Simulation summary

harmonic transition-state theory on r2SCAN+rVV10//rev-vdW-DF2 run on CH3CC(ads) → CH2CC(ads) + H(ads) on the Ru(0001) surface (remark: the same calculation in rev-vdW-DF2 missed its lab check on barriers) finished: base-10 logarithm of the forward reaction rate constant in s⁻¹ at 200 °C = 6.6, base-10 logarithm of the forward reaction rate constant in s⁻¹ at 300 °C = 7.7, base-10 logarithm of the forward reaction rate constant in s⁻¹ at 400 °C = 8.5, log10 of the reverse reaction rate per site in s⁻¹ at unit coverages and 300 °C = 7.6
harmonic transition-state theory on r2SCAN+rVV10//rev-vdW-DF2 run on H scission step BHOC(CH3)(CHC(CH3)(O))* → BOC(CH3)(CHC(CH3)(O))* + H* on the (110) facet of Mo (remark: the same calculation in rev-vdW-DF2 missed its lab check on barriers) finished: base-10 logarithm of the forward reaction rate constant in s⁻¹ at 200 °C = 11.2, base-10 logarithm of the forward reaction rate constant in s⁻¹ at 300 °C = 11.6, base-10 logarithm of the forward reaction rate constant in s⁻¹ at 400 °C = 11.9, log10 of the reverse reaction rate per site in s⁻¹ at unit coverages and 300 °C = 11.0